Simulation summary

r2SCAN+D3(BJ) gives W2STe3 (space group Pm) an atomic volume of 24.7 Å³ per atom.
PET-OMat-S (machine-learned potential) gives tetragonal CrLi2NaO4 (space group I-42m) an atomic volume of 11.8 Å³ per atom.
MACE-MPA-0 (machine-learned potential) gives tetragonal Zn5Ag4Pd (space group P4/mmm) an atomic volume of 15.8 Å³ per atom.
HSEsol predicts that orthorhombic ordered Ta1.5Nb2.5N3 (space group Amm2) has an atomic volume of 11.5 Å³ per atom.